First-principles data

Sc-substituted wurtzite AlN (16.7% of all cation sites) with neighboring c-plane cation layers filled one by one (no applied stress or strain, modeled with an Al40Sc8N48 cell) was studied in DFT (r2SCAN) (remark: the same calculation in r2SCAN+rVV10 missed its lab check), where its high-frequency dielectric constant perpendicular to the c axis equals 4.64 and its ε∞ parallel to c equals 4.71.
wurtzite AlN with Ca on 8.33% of the cation sites and Si on 8.33% of the cation sites ((0001) film at 0% biaxial strain, one quasi-random Al40Ca4Si4N48 cell) was studied in DFT-PBEsol (remark: the same calculation in r2SCAN+rVV10 missed its lab check), where its high-frequency dielectric constant perpendicular to the c axis equals 4.73 and its ε∞ parallel to c equals 4.94.
Within r2SCAN+rVV10, wurtzite AlN with Zn on 16.7% of the cation sites and Hf on 16.7% of the cation sites ((0001) film at 0% biaxial strain, one quasi-random Al32Zn8Hf8N48 cell) (remark: this method missed its lab check) is found to have a high-frequency dielectric constant perpendicular to the c axis of 5.06 and an ε∞ parallel to c of 5.28.
Within DFT (LDA), La-doped wurtzite Al0.67Sc0.33N with La on 2.08% of cation sites (relaxed lattice parameters and positions (zero stress), one Al31Sc16LaN48 SQS, no configurational averaging) (remark: the same calculation in r2SCAN+rVV10 missed its lab check) is found to have a high-frequency dielectric constant perpendicular to the c axis of 5.53 and an ε∞ parallel to c of 5.77.
wurtzite Al0.67Sc0.33N with Zn on 12.5% of the cation sites and compensating vacancies on 4.17% of the N sites (stress-free, one quasi-random Al26Sc16Zn6N46 cell) was studied in DFT (LDA) (remark: the same calculation in r2SCAN+rVV10 missed its lab check), where its high-frequency dielectric constant perpendicular to the c axis equals 5.72 and its ε∞ parallel to c equals 6.19.
La-substituted wurtzite AlN (25% of all cation sites) with neighboring c-plane cation layers filled one by one (no applied stress or strain, modeled with an Al36La12N48 cell) was studied in DFT (LDA) (remark: the same calculation in r2SCAN+rVV10 missed its lab check; the cell is held, and may deform if free), where its high-frequency dielectric constant perpendicular to the c axis equals 7.72 and its ε∞ parallel to c equals 6.18.
(Ca, Si)-codoped w-AlN with Ca on 16.7% and Si on 16.7% of cation sites ((0001) growth plane, -1% biaxial strain, disorder represented by a single quasi-random Al32Ca8Si8N48 supercell) was studied in DFT (r2SCAN) (remark: the same calculation in r2SCAN+rVV10 missed its lab check), where its high-frequency dielectric constant perpendicular to the c axis equals 4.45 and its ε∞ parallel to c equals 4.59.
Within r2SCAN+rVV10, Ca-doped wurtzite ZnO with Ca on 25% of cation sites ((0001) growth plane, +1% biaxial strain, disorder represented by a single quasi-random Zn36Ca12O48 supercell) (remark: this method missed its lab check) is found to have a high-frequency dielectric constant perpendicular to the c axis of 3.96 and an ε∞ parallel to c of 3.95.
Within hybrid DFT (HSE06), wurtzite GaN with Be on 12.5% of the cation sites and Si on 12.5% of the cation sites (stress-free, one quasi-random Ga36Be6Si6N48 cell) (remark: the same calculation in r2SCAN+rVV10 missed its lab check) is found to have a high-frequency dielectric constant perpendicular to the c axis of 4.92 and an ε∞ parallel to c of 5.08.
Sc-doped wurtzite AlN with Sc on 41.7% of cation sites ((0001) growth plane, +1% biaxial strain, disorder represented by a single quasi-random Al28Sc20N48 supercell) was studied in r2SCAN+rVV10 (remark: this method missed its lab check), where its high-frequency dielectric constant perpendicular to the c axis equals 5.17 and its ε∞ parallel to c equals 5.47.
Within DFT-PBEsol, w-ZnO with 4.17% Hf and 4.17% compensating vacancies on the cation sublattice (relaxed lattice parameters and positions (zero stress), one Zn44Hf2O48 SQS, no configurational averaging) (remark: the same calculation in r2SCAN+rVV10 missed its lab check; the gap is narrow, which makes responses unsure) is found to have a high-frequency dielectric constant perpendicular to the c axis of 5.01 and an ε∞ parallel to c of 5.09.
wurtzite Zn0.67Mg0.33O with Y on 4.17% of the cation sites and compensating vacancies on 2.08% of the cation sites (stress-free, one quasi-random Zn29Mg16Y2O48 cell) was studied in DFT (LDA) (remark: the same calculation in r2SCAN+rVV10 missed its lab check), where its high-frequency dielectric constant perpendicular to the c axis equals 3.94 and its ε∞ parallel to c equals 4.02.
(Mg, Ti)-codoped w-AlN with Mg on 4.17% and Ti on 4.17% of cation sites (relaxed lattice parameters and positions (zero stress), one Al44Mg2Ti2N48 SQS, no configurational averaging) was studied in r2SCAN+rVV10 (remark: this method missed its lab check), where its high-frequency dielectric constant perpendicular to the c axis equals 4.36 and its ε∞ parallel to c equals 4.60.
(Sr, Sn)-codoped w-AlN with Sr on 12.5% and Sn on 12.5% of cation sites (relaxed lattice parameters and positions (zero stress), one Al36Sr6Sn6N48 SQS, no configurational averaging) was studied in DFT (r2SCAN) (remark: the same calculation in r2SCAN+rVV10 missed its lab check), where its high-frequency dielectric constant perpendicular to the c axis equals 4.91 and its ε∞ parallel to c equals 5.05.
Within DFT (r2SCAN), (Sr, Si)-codoped w-AlN with Sr on 8.33% and Si on 8.33% of cation sites (relaxed lattice parameters and positions (zero stress), one Al40Sr4Si4N48 SQS, no configurational averaging) (remark: the same calculation in r2SCAN+rVV10 missed its lab check) is found to have a high-frequency dielectric constant perpendicular to the c axis of 4.44 and an ε∞ parallel to c of 4.59.
wurtzite AlN with Sc on 27.1% of the cation sites (stress-free, one quasi-random Al35Sc13N48 cell) was studied in r2SCAN+rVV10 (remark: this method missed its lab check), where its high-frequency dielectric constant perpendicular to the c axis equals 4.83 and its ε∞ parallel to c equals 5.05.
Within r2SCAN+rVV10, (Be, Ge)-codoped w-GaN with Be on 8.33% and Ge on 8.33% of cation sites (relaxed lattice parameters and positions (zero stress), one Ga40Be4Ge4N48 SQS, no configurational averaging) (remark: this method missed its lab check) is found to have a high-frequency dielectric constant perpendicular to the c axis of 5.36 and an ε∞ parallel to c of 5.55.
wurtzite AlN with Li on 12.5% of the cation sites and P on 12.5% of the cation sites (stress-free, one quasi-random Al36Li6P6N48 cell) was studied in DFT (LDA) (remark: the same calculation in r2SCAN+rVV10 missed its lab check), where its high-frequency dielectric constant perpendicular to the c axis equals 4.75 and its ε∞ parallel to c equals 5.01.
Y-doped wurtzite AlN with Y on 33.3% of cation sites ((0001) growth plane, 0% biaxial strain, disorder represented by a single quasi-random Al32Y16N48 supercell) was studied in r2SCAN+rVV10 (remark: this method missed its lab check), where its high-frequency dielectric constant perpendicular to the c axis equals 5.18 and its ε∞ parallel to c equals 5.25.
Dy-doped wurtzite AlN with Dy on 25% of cation sites (relaxed lattice parameters and positions (zero stress), one Al36Dy12N48 SQS, no configurational averaging) was studied in DFT-PBEsol (remark: the same calculation in r2SCAN+rVV10 missed its lab check), where its high-frequency dielectric constant perpendicular to the c axis equals 5.49 and its ε∞ parallel to c equals 5.62.
Within r2SCAN+rVV10, (Mg, Si)-codoped w-Al0.75Sc0.25N with Mg on 8.33% and Si on 8.33% of cation sites (relaxed lattice parameters and positions (zero stress), one Al28Sc12Si4Mg4N48 SQS, no configurational averaging) (remark: this method missed its lab check) is found to have a high-frequency dielectric constant perpendicular to the c axis of 4.81 and an ε∞ parallel to c of 5.05.
Within r2SCAN+rVV10, In-doped wurtzite GaN with In on 33.3% of cation sites (relaxed lattice parameters and positions (zero stress), one Ga32In16N48 SQS, no configurational averaging) (remark: this method missed its lab check) is found to have a high-frequency dielectric constant perpendicular to the c axis of 6.14 and an ε∞ parallel to c of 6.34.
La-doped wurtzite Al0.67Sc0.33N with La on 16.7% of cation sites ((0001) growth plane, -3% biaxial strain, disorder represented by a single quasi-random Al24Sc16La8N48 supercell) was studied in r2SCAN+rVV10 (remark: this method missed its lab check), where its high-frequency dielectric constant perpendicular to the c axis equals 5.87 and its ε∞ parallel to c equals 5.96.
wurtzite Al0.75Sc0.25N with La on 16.7% of the cation sites ((0001) film at -3% biaxial strain, one quasi-random Al28Sc12La8N48 cell) was studied in DFT-PBEsol (remark: the same calculation in r2SCAN+rVV10 missed its lab check), where its high-frequency dielectric constant perpendicular to the c axis equals 6.31 and its ε∞ parallel to c equals 6.45.